Simulation summary

formula & case & theory & remark & transition-state energy relative to the gas-phase reactant [eV] \\
\hline
the reaction CO* → C* + O* on Mo(110) precovered with 6.2 Br per nm² & 1.12 nm² cell & RPBE//rev-vdW-DF2 & the barrier may be too high, as the path starts above the reactants' lowest state; any barrier to entering the layer is left out & 0.07 \\
the reaction Ru(C2H5)Cp(CO)2* → RuCp(CO)2* + C2H5* on Ru(0001) precovered with 3.1 C2H5 per nm² & 1.59 nm² cell & r2SCAN+rVV10//rev-vdW-DF2 & the same calculation in rev-vdW-DF2 missed its lab check on clean surfaces' barriers; the barrier may be too high, as the path starts above the reactants' lowest state; any barrier to entering the layer is left out & -2.30 \\
HI* → H* + I* on Cl-precovered Rh(111) (7.0 Cl/nm²) & A = 1.01 nm² & rev-vdW-DF2 & this method missed its lab check on clean surfaces' barriers; any barrier to entering the layer is left out & -0.17 \\